Simulation summary

Compound; Space group; Case; Functional; Remark; Result
antiperovskite Cr3GaN; Pm-3m, no. 221; under biaxial strain of -1.2% in the (001) plane; SevenNet-0 (machine-learned potential); -; "energy relative to the unstrained structure 4.118 meV per atom; average in-plane normal stress (+ tensile, − compressive) -4.972 GPa"
Li7Mg; P-6m2, no. 187; under biaxial strain of +2.4% in the (0001) plane, other dimensions fixed; PBEsol; doubtful: the k-mesh, or the interpolation on it, may be too coarse; "energy relative to the unstrained structure 3.077 meV per atom; average in-plane normal stress (+ tensile, − compressive) 0.880 GPa"
ordered Ga0.875Al0.125P0.375As0.625; Cm, no. 8; under biaxial strain of -0.8% in the (001) plane; PET-OMAD-S+D3(BJ) (machine-learned potential); -; "energy relative to the unstrained structure 1.030 meV per atom; average in-plane normal stress (+ tensile, − compressive) -1.016 GPa"
WMoTe4; -; sheet, +2.4% biaxial strain in its plane; PBEsol; -; "energy relative to the unstrained structure 13.48 meV per atom; mean in-plane stress (σxx + σyy)/2 (negative in compression) 2.434 N/m"
Ga2InN3; P-3m1, no. 164; under uniaxial strain of +1% in the [11-20] direction; PET-OMat-S+D3(BJ) (machine-learned potential); -; "energy relative to the unstrained structure 0.995 meV per atom; uniaxial normal stress (compression negative) 2.869 GPa"
YScTi2O7; C2, no. 5; under uniaxial strain of -2% in the [100] direction; SevenNet-l3i5 (machine-learned potential); -; "energy relative to the unstrained structure 2.219 meV per atom; uniaxial normal stress (compression negative) -2.529 GPa"
LiCuS2; Pnnm, no. 58; under biaxial strain of -1.5% in the (010) plane; PBEsol; -; "energy relative to the unstrained structure 2.550 meV per atom; average in-plane normal stress (+ tensile, − compressive) -1.617 GPa"
ordered Si0.5Ge0.5; R3m, no. 160; under biaxial strain of +1% in the (0001) plane, other dimensions fixed; PBEsol; -; "energy relative to the unstrained structure 2.691 meV per atom; average in-plane normal stress (+ tensile, − compressive) 1.983 GPa"
Co2Cu3; R-3m; +1.5% biaxial strain in the (0001) plane; MACE-MPA-0 (machine-learned potential); -; "energy relative to the unstrained structure 5.665 meV per atom; average in-plane normal stress (+ tensile, − compressive) 5.065 GPa"
ordered In0.5Ga0.5Se; P3m1, no. 156; under uniaxial strain of +3% in the [11-20] direction; rev-vdW-DF2; -; "energy relative to the unstrained structure 4.418 meV per atom; uniaxial normal stress (compression negative) 1.710 GPa"
Ga5P2Bi3; Imm2, no. 44; under biaxial strain of -1.5% in the (100) plane; PET-OMAD-S (machine-learned potential); -; "energy relative to the unstrained structure 3.485 meV per atom; average in-plane normal stress (+ tensile, − compressive) -1.429 GPa"
sphalerite (zinc sulfide); -; under biaxial strain of +3% in the (001) plane, other dimensions fixed; PBE+D3(BJ); -; "energy relative to the unstrained structure 14.24 meV per atom; average in-plane normal stress (+ tensile, − compressive) 4.454 GPa"